We ran r2SCAN on sigma-9 (114)[1-10] symmetric tilt grain boundary in bcc Mo containing Mn (substitutional at the most compressed Mo site, one solute per 0.84 nm²) (remark: this method missed its lab check) and found that its solute segregation energy, referenced to a substitutional site in bulk Mo (negative values favour segregation) is -0.61 eV.
We ran r2SCAN on Cu at the coincidence interface of Mo(001) with TiN(001) (substituting for Mo 1.8 Å from the interface plane, one solute atom per 0.79 nm², matched at 8:9 surface cells, rotated by 45°, TiN strained by -0.7% and -0.7%) (remark: not checked against measurements; an idealized interface, with no sites tried inside the TiN) and found that its solute segregation energy, referenced to a substitutional site in bulk Mo (negative values favour segregation) is -2.33 eV.